First-principles data

Task: estimate the r2SCAN result for trigonal SnPt₉Ti₂ (No. 164).
Answer: magnetic moment per atom 0.0 μB per atom

Task: estimate the r2SCAN+rVV10 result for HgZnSn2P4 (I-42m).
Answer: magnetic moment per atom 0.0 μB per atom

Q: What does r2SCAN give for hexagonal Be₃Na₃GeAs₂ (No. 189)?
A: The magnetic moment per atom is 0.0 μB per atom.

Q: What does r2SCAN give for tetragonal DyCa₄O₅ (No. 87) (remark: 4f moments left out)?
A: The magnetic moment per atom is 0.0 μB per atom.

Q: What does r2SCAN give for cubic Bi₄ThAc₃ (No. 221)?
A: The magnetic moment per atom is 0.0 μB per atom.

Task: estimate the r2SCAN result for RhPtSi (P4/nmm).
Answer: magnetic moment per atom 0.0 μB per atom

Task: estimate the r2SCAN result for tetragonal Nb₁₀ZrN (No. 129).
Answer: magnetic moment per atom 0.0 μB per atom

Task: estimate the r2SCANh result for tetragonal SnSe₂ (No. 122).
Answer: magnetic moment per atom 0.0 μB per atom

Task: estimate the r2SCAN+rVV10 result for triclinic ordered Zn₆Ga₀.₅Al₁.₅Sb₄Te₅ (No. 1).
Answer: magnetic moment per atom 0.0 μB per atom

Task: estimate the r2SCAN+U result for monoclinic VInO₄ (No. 11).
Answer: magnetic moment per atom 0.0 μB per atom

Q: What does r2SCAN give for rhombohedral AlMg₂B₄O (No. 166)?
A: The magnetic moment per atom is 0.0 μB per atom.

Task: estimate the r2SCAN result for rhombohedral Li₄H (No. 166).
Answer: magnetic moment per atom 0.0 μB per atom

Task: estimate the r2SCAN result for tetragonal SnTiO₃ (No. 87).
Answer: magnetic moment per atom 0.0 μB per atom

Q: What does r2SCAN give for orthorhombic WTa₂EuS₆ (No. 38) (remark: the magnetic order is undecided)?
A: The magnetic moment per atom is 0.7 μB per atom.

Q: What does r2SCAN give for AlCl3 (I4132)?
A: The magnetic moment per atom is 0.0 μB per atom.

Task: estimate the PBEsol result for monoclinic Pt₃Ge₂ (No. 12).
Answer: magnetic moment per atom 0.0 μB per atom

Task: estimate the r2SCANh result for α-SnO.
Answer: magnetic moment per atom 0.0 μB per atom

Q: What does r2SCAN+rVV10 give for monoclinic PdS₂ (No. 14)?
A: The magnetic moment per atom is 0.0 μB per atom.

Q: What does r2SCAN give for tetragonal ordered Ba₀.₅Sr₀.₅TiO₃ (No. 123)?
A: The magnetic moment per atom is 0.0 μB per atom.

Task: estimate the r2SCAN result for tetragonal ordered Hg₀.₂₅Cd₀.₅Zn₀.₂₅Se (No. 121).
Answer: magnetic moment per atom 0.0 μB per atom

Task: estimate the r2SCAN+rVV10 result for tetragonal IrWGe₃ (No. 116) (remark: the magnetic order is undecided).
Answer: magnetic moment per atom 0.1 μB per atom

Task: estimate the r2SCAN result for AcHO (R-3m).
Answer: magnetic moment per atom 0.0 μB per atom

Q: What does r2SCAN give for tetragonal GaIn₈Ag₃ (No. 139)?
A: The magnetic moment per atom is 0.0 μB per atom.

Q: What does r2SCAN give for Pr2Co2Al (C2/c) (remark: 4f moments left out)?
A: The magnetic moment per atom is 0.0 μB per atom.